## intermetallic Y₃LiCu₂ [P4/mmm]
HSE06 hybrid DFT results
calculated band gap: 0.0 eV

## Co₂NiCdN (cobalt nickel cadmium nitride) [P4/mmm], fixed Co₂NiZnN cell
WC results
calculated band gap: 0.0 eV

## Ga₅AlP₄Sb₂ [Pmm2], (001)-plane biaxial strain: -0.75%
B1WC results
calculated band gap: 1.1 eV

## WC-type NbN [P-6m2], at 2.5 GPa
HSE06 hybrid DFT results
calculated band gap: 0.0 eV
measured: NbN (δ, cubic, Fm-3m) at ambient pressure: band gap 0 eV (a metal, no gap)

## In₅N₂PAs₂ [R3m]
HSE03 results
calculated band gap: 0.0 eV

## Sn₂In₂Te₅ (tin indium telluride) [P3̄m1]
HSE06 hybrid DFT results
calculated band gap: 0.0 eV

## intermetallic Ni₃Au₃Ag₂ [Fmm2]
HSE06 hybrid DFT results
remark: doubtful: the cell isn't fully relaxed
calculated band gap: 0.0 eV

## SrPdPt₂O₆ (strontium palladium platinum oxide) [Cmmm]
SCAN results
calculated band gap: 0.4 eV

## Ru3Pt2Ni [P4/mmm]
HSE06 hybrid DFT results
calculated band gap: 0.0 eV

## intermetallic ZrTi₂AlIn₂ [I4/mmm]
r2SCAN meta-GGA results
calculated band gap: 0.0 eV

## In₂B₃P₄As [R3m]
HSE12s results
calculated band gap: 0.0 eV

## In₂Te₃ (indium telluride) [R3̄c]
MVS results
remark: doubtful: the gap is so narrow that the bands may be crossed or inverted
calculated band gap: 0.1 eV
measured: In2Te3 (α, F-43m): band gap 1.03 eV (300 K, indirect, optical)